Compound	Case	Theory	Remark	Binding energy of the Mo 3d5/2 photoemission line (zero at the Fermi level, calibrated using one measured line) [eV]	Mo 3d5/2 binding energy shift relative to the substrate peak [eV]
bare Mo(110) surface	surface Mo atom (bonded to 10 Mo, and to F and S of the adsorbate; level with the adsorbate-free surface's top heavy atom; one of 3 alike) beside reacted SF4 (split into S (on Mo) and 4 × F (on Mo)), surface concentration Γ = 0.89 nm⁻²	RPBE ΔSCF on r2SCAN+rVV10 geometries	its lab check passed, but had no case like this; other products may be lower	227.90	0.01